Computed values

Formula	System	Theory	Remark	log₁₀ of the forward rate constant k$_f$ (s⁻¹) at 200 °C	log₁₀ of the forward rate constant k$_f$ (s⁻¹) at 300 °C	log₁₀ of the forward rate constant k$_f$ (s⁻¹) at 400 °C
the reaction Mo(CH2CHCH2)Cp(CO)2* → Mo(CH2CCH2)Cp(CO)2* + H* on Mo(321) precovered with 10.8 H per nm²	1.67 nm² cell	harmonic transition-state theory on RPBE//rev-vdW-DF2	an adsorbate's ring lies on the surface, and has nearly left its metal; the barrier may be too low, as DFT didn't follow the whole path; may be too fast, as any rise to the separated fragments isn't counted; the reactant is unbound in this method, so this means little	13.0	13.1	13.1